First-principles data

Within SCAN+rVV10, VRe<sub>2</sub> (Fd-3m, No. 227) (remark: doubtful) is found to have a formation energy of 0.05 eV atom⁻¹.

Within DFT-HSE06, MgCd<sub>5</sub>S<sub>3</sub>Te<sub>3</sub> (P3m1, No. 156) (remark: doubtful: it includes the strain energy of another functional's geometry) is found to have a formation energy of -0.71 eV atom⁻¹.

NbWPt<sub>6</sub> (P4/mmm, No. 123) was studied in DFT-r2SCAN, where its formation energy equals -0.28 eV atom⁻¹.

Within PET-MAD-S 1.6 (machine-learned potential), LiLuCl<sub>4</sub> (I4<sub>1</sub>/a, No. 88) is found to have a formation energy of -2.36 eV atom⁻¹.

Within vdW-DF-cx, BaTa2Sb2O11 (Cm) (remark: doubtful: it includes the strain energy of another functional's geometry) is found to have a formation energy of -2.16 eV atom⁻¹.

Within PET-MAD-S 1.6 (machine-learned potential), CsCuGeF<sub>6</sub> (P312, No. 149) is found to have a formation energy of -2.49 eV atom⁻¹.

Within PET-OMat-S (machine-learned potential), BaLaPd<sub>2</sub>As<sub>2</sub> (P-3m1, No. 164) is found to have a formation energy of -1.12 eV atom⁻¹.

Within DFT (LDA), PbCdSe<sub>2</sub> (P4/mmm, No. 123) (remark: doubtful: it includes the strain energy of another functional's geometry) is found to have a formation energy of -0.41 eV atom⁻¹.

Ta<sub>3</sub>W<sub>3</sub>Mo<sub>2</sub> (Immm, No. 71) was studied in PET-OMat-S (machine-learned potential), where its formation energy equals -0.11 eV atom⁻¹.

TaHf<sub>6</sub> (I4/mmm, No. 139) was studied in r2SCAN+SOC, where its formation energy equals 0.13 eV atom⁻¹.

Within DFT-PBEsol, Hf<sub>4</sub>VCrN<sub>4</sub> (Cm, No. 8) is found to have a formation energy of -1.44 eV atom⁻¹.

ZnIn2SnAs4 (I-42m) was studied in PET-OMat-S (machine-learned potential), where its formation energy equals -0.20 eV atom⁻¹.

Within WC, LaLuAsBi (R3m, No. 160) (remark: doubtful: it includes the strain energy of another functional's geometry) is found to have a formation energy of -1.18 eV atom⁻¹.

Within rVV10, Cu<sub>2</sub>AuSn (P4/mmm, No. 123) (remark: doubtful: it includes the strain energy of another functional's geometry) is found to have a formation energy of 0.08 eV atom⁻¹.

Within DFT-HSE06, ε-Cu<sub>3</sub>Sn (Pmmn, No. 59) (remark: doubtful: it includes the strain energy of another functional's geometry) is found to have a formation energy of -0.05 eV atom⁻¹. Measurements on Cu3Sn (Pmmn) find a formation enthalpy of -32.8 kJ/mol (orthorhombic Cu3Ti type).

CuS (copper monosulfide) (C2/m, No. 12) was studied in MACE-MPA-0 (machine-learned potential), where its formation energy equals -0.09 eV atom⁻¹. Experimentally, CuS (covellite, P63/mmc) has a formation enthalpy of -53.1 kJ/mol, or -0.275 eV/atom (298.15 K).